Computed values

Si(001)-(2×1), bare except at the reaction site, reaction SiHCl* → SiCl* + H* (decomposition of an adsorbed fragment; the group's H moves to a surface Si atom that is two bonds from its site) bridging the two atoms of one dimer (Si and Si), periodic surface cell, 2.36 nm² | transition-state theory on HSE06-D3(BJ)//r2SCAN+rVV10 (remark: r2SCAN+rVV10 missed its lab check on barriers; the path was followed in a higher electronic state) | log₁₀ of the first-order rate constant for barrier crossing at 400 °C, in s⁻¹ 5.2 | log₁₀ of the first-order rate constant for barrier crossing at 600 °C, in s⁻¹ 7.0 | log₁₀ of the first-order rate constant for barrier crossing at 800 °C, in s⁻¹ 8.2 | log₁₀ of the first-order rate constant for barrier crossing at 1000 °C, in s⁻¹ 9.0
otherwise bare Si0.5Ge0.5(001)-2×1 surface, biaxially strained by −2.0% to match the in-plane lattice of Si, reaction PH* → P* + H* (decomposition of an adsorbed fragment; the group's H moves to a surface Ge atom that is bonded to its site) bridging neighbouring atoms of two dimers in one row (Si and Si), periodic surface cell, 2.36 nm² | transition-state theory on rev-vdW-DF2//r2SCAN+rVV10 (remark: r2SCAN+rVV10 missed its lab check on barriers; one random arrangement of the alloy; the reference surface relaxed to a lower form) | log₁₀ of the first-order rate constant for barrier crossing at 400 °C, in s⁻¹ 4.5 | log₁₀ of the first-order rate constant for barrier crossing at 600 °C, in s⁻¹ 6.5 | log₁₀ of the first-order rate constant for barrier crossing at 800 °C, in s⁻¹ 7.7 | log₁₀ of the first-order rate constant for barrier crossing at 1000 °C, in s⁻¹ 8.5
SiO2(101) (α-cristobalite, 4.9 single silanols/nm²), reaction O-AlMe2* + OH → O-AlMe(OH)* + Me (ligand's substitution by a radical; following O-H* + AlMe3 → O-AlMe2* + CH4; the grafted Al is bonded to one O and one OH of the surface), slab area 1.63 nm² per cell | transition-state theory on rev-vdW-DF2//r2SCAN+rVV10 (remark: not checked against measurements; an electron probably moves on adsorption; the surface has already gained unpaired spins) | decadic logarithm of the unimolecular rate constant (s⁻¹) for reaction of the adsorbed complex at 100 °C 11.7 | decadic logarithm of the unimolecular rate constant (s⁻¹) for reaction of the adsorbed complex at 200 °C 12.1